1. monoclinic hafnia in P2$_1$/c, In–Si defect pair (In$_{\mathrm{Hf}}$–Si$_{\mathrm{Hf}}$), charge 0, spin 1/2, about C1 symmetry, nucleus: O with 1 Si at 1.73 Å and 1 Hf at 2.22 Å, with the most spin: r2SCAN on HSE06 geometries (remark: a lower, rearranged state exists) e²qQ/h for ¹⁷O 7.99 MHz, Voronoi atomic spin population ρ 0.488 electrons
2. α-cristobalite SiO2(101) with 4.9 single silanols per nm², C atom (in C7H12NOZr; bonded to 3 H and N; one of 2 alike) of the adsorbed product of the step O-Zr(C5H5)(NMe2)2* + H2O → O-Zr(C5H5)(NMe2)(OH)* + HNMe2 (earlier: ZrCp(NMe2)3 binds at O-H and loses NMe2 as HNMe2), coverage 0.61 per nm²: PBEsol ΔSCF on r2SCAN+rVV10 geometries (remark: not checked against measurements; the product may have lower forms) ΔE$_B$(C 1s) vs. gas-phase CpZr[N(CH3)2]3 (C bonded to 3 H and N) 0.24 eV
3. amorphous mixed oxide of indium, gallium and zinc in the atomic proportions 10:1:1, In atom (bonded to 5 O; to 6 O without the defect; 2.96 Å from the defect) at interstitial H (charge -1; as a hydroxyl; nearest metals In at 2.3 Å, Zn at 2.4 Å, In at 2.5 Å, In at 2.7 Å and In at 2.9 Å): LAK on r2SCAN geometries (remark: such values missed their lab check, which had only other elements; a learned potential made the glass; it may ionize in a larger cell; metals trap two of the electrons, and in HSE06 such forms are almost never as stable as charge +1; includes a lasting rearrangement of the glass) QCC C_Q for In-115 125 MHz